First-principles data

## PtRh$_2$Zn$_8$ [Immm]
r²SCAN results
EFG V$_{zz}$ (Pt): 7.04 ×10²¹ V/m²
asymmetry parameter of the electric field gradient at Pt: 0.94